Calculated properties

GGA-PBEsol run on Y₈ON₅ (space group Cmmm) (remark: doubtful: it relaxed to a cell whose proportions differ from the given one's by over 8%) finished: density of states within about 0.4 eV of the Fermi level = 0.399 states/eV per atom, energy of mixing from Y4N3 and Y4O3 in the I4/mmm structure = -11.25 meV/atom
SevenNet-0+D3(BJ) (machine-learned potential) run on Cd2In2O5 (space group R3m), neutral O vacancy (site 4 of 5), 36-atom cell, from the pure elements finished: formation energy = 2.74 eV
GGA-PBEsol run on CdHg₂Zn₂Te₅ (space group C2) finished: formation energy = -0.29 eV/atom
HSE run on CsC (space group Pnma), P_C defect (6-fold site), sublattice concentration 1/16 finished: lattice constant a = 9.896 Å, lattice constant b = 5.058 Å, lattice constant c = 10.45 Å, mean distance from the doped site to its nearest neighbour = 1.647 Å, change in volume per atom = 2.743 %
WC run on Co₃Ga, (100) thin film, around 7 angstroms thick, outermost gallium swapped out for tin finished: work function = 4.44 eV
r²SCAN run on CaAl₂Se₄, (100) thin film, ~7 Å thick, indexed on the ordered crystal's axes, outermost Se replaced by S finished: electron affinity = 2.83 eV
PET-MAD-S 1.6+D3(BJ) (machine-learned potential) run on LaAt₃ (space group Cmcm) finished: formation energy = -1.62 eV/atom
vdW-DF2 run on Pd₄Si, (101) thin film, around 9 angstroms thick, outermost palladium swapped out for platinum finished: density of states within about 0.2 eV of the Fermi level = 0.454 states/eV per atom
r²SCAN run on TiNb5Mo6 (space group Immm), (001) surface, 20.3 Å film finished: mean distance to the nearest neighbour = 2.745 Å, distance between the film's outermost nuclei = 18.08 Å, shortest distance between two atoms = 2.690 Å
HSE run on Sc2TiZn6 (space group P6/mmm), (10-10) surface, 12.8 Å film finished: net magnetic moment = 0.26 μB/atom
AM05 run on BiVO4 (space group C2), (100) surface, 12.6 Å film (remark: doubtful: it includes the strain energy of another functional's geometry) finished: surface energy = 0.46 J/m2
HSE06+D3(BJ) run on NbMoSSe3 (space group Pmm2), neutral Se-on-S antisite, 24-atom cell, from the pure elements (remark: doubtful: it includes the strain energy of another functional's geometry) finished: formation energy = 0.34 eV
HSE run on Au₃Al₂ (space group Pnma), Ag_Au defect (next to 6 Al and 4 Au), sublattice concentration 1/24 finished: substitution energy = 0.75 eV
HSE run on CdZn7S6Se2 (space group P1), As substituting for Se (next to 4 Zn), 1 in 4 finished: substitution energy = 2.47 eV
rVV10 run on In₄Ga₄S₃Se₅ (space group P3m1), neutral S_Se defect (site 1 of 5), calculated in a cell of 48 atoms finished: calculated gap between filled and empty levels = 0.183 eV
SG4 run on TiNi₂Al₅ (space group I4/mmm) finished: density of states within about 0.2 eV of the Fermi level = 0.315 states/eV per atom
HSE06+D3 run on Sb₂SnSe₅ (space group P1) finished: lattice constant a = 6.742 Å, lattice constant b = 6.916 Å, lattice constant c = 7.176 Å, density = 4.521 g/cm³, mean distance to the nearest neighbour = 2.552 Å, mean distance from Se to its 2 nearest neighbours = 2.572 Å
rVV10 run on VNbO4 (space group P-6m2), neutral Nb-on-V antisite, 24-atom cell finished: mean outward shift of the defect site's first shell of neighbours = 0.056 Å, largest shift of a host atom = 0.056 Å
r²SCAN run on SrPdIn₄ (space group Cmcm) finished: formation energy = -0.55 eV/atom
HSE12 run on silver fluoride (AgF) (space group P6₃/mmc), (101̄0) surface, 10.6-Å-thick slab finished: ionization energy = 6.51 eV
r²SCAN+rVV10 run on Fe2PtPdNi2 (space group P4/mmm), (101) surface, 10.2 Å film finished: net magnetic moment = 1.43 μB/atom
r²SCAN run on Lu₂Ni₂In (space group P4/mbm) (remark: doubtful) finished: density of states within about 0.2 eV of the Fermi level = 0.579 states/eV per atom
DFT-LDA run on C14 YOs₂ (space group P6₃/mmc) finished: density of states within about 0.4 eV of the Fermi level = 0.937 states/eV per atom
AM05 run on SbFeO₂F₂ (space group C2/c), Hf_Sb defect, sublattice concentration 1/6 (remark: doubtful) finished: net spin moment of the cell = 0.012 μB, largest spin moment on one atom = 3.953 μB
rev-vdW-DF2 run on Pt2Ag, (11-20) film, about 12 Å thick ({110} on the underlying cubic axes), with Au for the outermost Ag finished: work function = 5.50 eV
HISS run on AgZn₂AlSe₄ (100) surface (space group I4̄2m), 5.8-Å-thick slab finished: ionization energy = 6.61 eV
HSE run on SrZnOTe (space group Cmc21), (100) surface, 4.2 Å film finished: surface energy = 0.46 J/m2
vdW-DF2 run on VReMoO₈ (space group P3m1) finished: density of states within about 0.4 eV of the Fermi level = 0.298 states/eV per atom, spin polarisation near the Fermi level = 79.98 %, largest spin moment on one atom = 1.529 μB, energy of mixing from VMo2O8 and VRe2O8 in the P-3m1 structure = -11.00 meV/atom
GGA-PBEsol run on Na₃CrH₆ (space group R3̄), Zn_Cr defect, sublattice concentration 1/7 finished: net spin moment of the cell = 19 μB, largest spin moment on one atom = 2.189 μB
SG4 run on zinc blende mercury telluride, B_Hg defect, sublattice concentration 1/16 finished: calculated gap between filled and empty levels = 0.000 eV
HISS run on Nb₃MoCo₂Cu₂ (space group P4mm) finished: density of states within about 0.4 eV of the Fermi level = 0.634 states/eV per atom
GGA-PBEsol run on La₂AgCu₃As₄ (space group P4̄m2), neutral V_As defect (site 3 of 3), calculated in a cell of 30 atoms finished: density of states within about 0.4 eV of the Fermi level = 0.303 states/eV per atom